* HN(CH3)2* → CH3NHCH2* + H* on Ir(111): r²SCAN+rVV10//rev-vdW-DF2 (remark: not checked against measurements) reaction energy relative to isolated adsorbed species, without coadsorbate interactions -0.35 eV
* cyclo[CH(O)CHCHCHCHCH]* → cyclo[CCH(O)CHCHCHCH]* + H* on Mo(111): r²SCAN+rVV10//rev-vdW-DF2 (remark: not checked against measurements) reaction energy relative to isolated adsorbed species, without coadsorbate interactions -0.31 eV
* amorphous SiO2 with 4.1 OH per 100 Å² of surface, reaction O-[C6H15Si]* + HfCp(NMe2)3 → O-Hf(C5H5)(NMe2)2* + [C6H15Si]NMe2 (HfCp(NMe2)3 = (cyclopentadienyl)tris(dimethylamido)hafnium) at a full inhibitor layer of butyl(dimethylamino)dimethylsilane (bound by SiMe2(nBu)(NMe2) + H* → SiC6H15* + C2H7N; 2.1 per nm²), 1.45 nm² supercell: r²SCAN+rVV10 (remark: not checked against measurements; one patch of a glass that a learned potential made; the separated products may be too high; the slab has a lower form) ΔE_rxn (separated reactants → separated products) 0.02 eV
* the reaction CCC(C)O* → CCCC* + O* on Ru(10-11): rev-vdW-DF2 (remark: not checked against measurements) reaction energy relative to isolated adsorbed species, without coadsorbate interactions -0.50 eV
* amorphous Ta2O5 with 4.7 OH per nm², reaction O-H* + Ru(tmm)(CO)3 → O-Ru(CO)3(tmm·H)* (Ru(tmm)(CO)3 = tricarbonyl(trimethylenemethane)ruthenium) at a full inhibitor layer of butanethiol (bound by BuSH + OH* → C4H9S* + H2O; 3.1 per nm²), less one molecule per cell,, 1.27 nm² cell: HSE06-D3(BJ)//r²SCAN+rVV10 (remark: not checked against measurements; one patch of a glass that a learned potential made; the slab has a lower form) ΔE, separated reactants → adsorbed products -0.99 eV
* mono-Cl-terminated Si(100)-(2×1) (one Cl bonded to each dimer atom), etch step (*Si)SiCl3 → *SiCl + SiCl2(g) (SiCl2 leaving; once the site has reacted with 2 Cl2; Ge in place of one of the site's Si neighbours), 1.18 nm² surface cell: ωB97M-V//r²SCAN+rVV10 (remark: r2SCAN+rVV10 missed its lab check on desorption; includes the strain of a crowded layer) energy of reaction with the products at infinite separation 0.89 eV, desorption energy of the product molecule 0.20 eV
* pristine (100) surface of TiN, reaction [CH3O]* + Ru(tmm)(CO)3 → [CH3O]Ru(tmm)(CO)2* + CO (Ru(tmm)(CO)3 = tricarbonyl(trimethylenemethane)ruthenium) at a full inhibitor layer of trimethoxy(propyl)silane (bound by Si(nPr)(OMe)3 → SiC5H13O2* + CH3O*; 1.7 per nm²), 1.78 nm² supercell: r²SCAN+rVV10 (remark: not checked against measurements; the separated products may be too high) ΔE_rxn (separated reactants → separated products) 1.10 eV
* elementary step HfBr3* → HfBr2* + Br* at the Hf/N-terminated (100) surface of HfN: optB88-vdW//rev-vdW-DF2 (remark: this method puts whole depositions too far uphill; the program warned about an electronic state) reaction energy relative to isolated adsorbed species, without coadsorbate interactions -0.18 eV
* amorphous HfO2 with 6.7 OH per 100 Å² of surface, reaction O-H* + HfCp(NMe2)3 → O-Hf(C5H5)(NMe2)2* + HNMe2 (HfCp(NMe2)3 = (cyclopentadienyl)tris(dimethylamido)hafnium) at a full inhibitor layer of aniline (bound by aniline + OH* → C6H6N* + H2O; 4.2 per nm²), 1.19 nm² supercell: rev-vdW-DF2//r²SCAN+rVV10 (remark: not checked against measurements; a spectator ligand has slipped on or left its metal; a surface atom is drawn up, over an unknown barrier; one patch of a glass that a learned potential made) ΔE, separated reactants → adsorbed products 1.01 eV
* (100) surface of Si0.5Ge0.5 in the 2×1 reconstruction with one H at each end of every dimer, etch step H(g) → H (on the site's neighbour Si), with none of the surface's bonds parted (the first reaction of H• near the Si-Si back bond of (*Si)2SiH2; once the site has reacted with 1 H2), at a site with one Si that starts bonded to Si at 2.35, Si at 2.36, Si at 2.39 and Ge at 2.41 Å, 1.22 nm² cell: HSE06-D3(BJ)//r²SCAN+rVV10 (remark: not checked against measurements; one random arrangement of the alloy) reaction energy ΔEr (product relative to isolated reactants) -0.66 eV
* reaction Al(acac)(CH3)2* → Al(acac)(CH3)* + CH3* on Rh(211), acac: acetylacetonate: optB88-vdW//rev-vdW-DF2 (remark: this method puts whole depositions too far uphill) reaction energy relative to isolated adsorbed species, without coadsorbate interactions -1.13 eV
* reaction W((CH3)3CN)(N(CH3)2)2* → W(N(CH3)2)2* + (CH3)3CN* on W(110): optB88-vdW//rev-vdW-DF2 (remark: this method puts whole depositions too far uphill) reaction energy relative to isolated adsorbed species, without coadsorbate interactions -1.21 eV